Calculated properties

At the PET-OMat-S (machine-learned potential) level, CSi3 in Cmcm, no. 63 shows a bulk modulus of 124 GPa.
Experimentally, InP (F-43m) has a band gap of 1.41 eV. According to GGA-PBEsol, zinc-blende InP in F-43m has a computed band gap of 0.6 eV.
At the LDA level, GeSi2O6 in C2, no. 5 (uniaxial strain ∥ [100]: +2%) (remark: doubtful: it includes the strain energy of another functional's geometry) shows an energy relative to the unstrained cell of 4.204 meV/atom.
According to GGA-PBE, Ba2ZrHfO6 in P4/mmm, no. 123 has a density of 7.091 g/cm³, a mean distance to the nearest neighbour of 2.280 Å, a lattice constant a of 4.216 Å, a lattice constant c of 8.434 Å and a mean distance from the Hf site to its 6 nearest neighbours of 2.106 Å.
According to GGA-PBEsol, a nanosheet of TlGaTe2 (thallium gallium telluride) (+1.5% in-plane uniaxial strain perpendicular to the shortest lattice vector) (remark: doubtful) has an electron affinity of 4.2 eV.
At the r²SCAN+D3(BJ) level, Al3B3N4P2 in Amm2, no. 38 (remark: doubtful: the average over energy may be far from the value at the Fermi level itself, and can even change the other way) shows a density of states within about 0.4 eV of the Fermi level of 0.090 states/eV per atom.
At the rev-vdW-DF2 level, LaPdGa2 in Cmmm (at 9 GPa) shows a volume of 20 Å³ per atom.
In the lab, unstrained PbTe (Fm-3m) shows a band gap of 0.3 eV (298 K). According to r²SCAN, rock-salt lead telluride in Fm-3m, no. 225 (uniaxial strain ∥ [001]: -1.2%) has a computed band gap of 1.1 eV.
According to PET-OMat-S (machine-learned potential), FeCoSi in P-3m1, no. 164 (+2.4% (0001) biaxial strain) has a volume of 11 Å³ per atom.
At the PBE+D3(BJ) level, PbZnTe2 in P-6m2, no. 187 (under an applied pressure of 0.5 GPa) shows a change in volume of -2.853 %.
At the GGA-PBEsol level, ScP2S4I in P4/mmm, no. 123 (under an applied pressure of 1.5 GPa) shows a density of states within about 0.2 eV of the Fermi level of 0.277 states/eV per atom.
At the LDA level, Fe6Co5Ni in Pmmm (+1.6% uniaxial strain along [010]) shows a net magnetic moment of 2.1 μB per atom.